First-principles data

formula & case & theory & remark & result \\
\hline
WCl5 adsorbed on bare bixbyite Y2O3(111) & coverage 0.52 per nm², intact & HSE06-D3//r²SCAN+rVV10 & not checked against measurements & E$_{ads}$ (negative for stable adsorption) -4.69 eV \\
SiH$_{4}$ adsorbed on (100)-oriented, Co/Si-terminated CoSi after prior adsorption of 3.4 CH$_{2}$CHCH$_{2}$ per nm² & 1.17 nm² cell & optB88-vdW//rev-vdW-DF2 & the same calculation in rev-vdW-DF2 missed its lab check on clean surfaces; the layer rearranges into a higher form than its reference, and a lower one may exist; it may split as it lands & adsorption energy (negative values indicate binding) -0.70 eV; adsorption energy difference from the bare surface (positive if weaker) 0.26 eV \\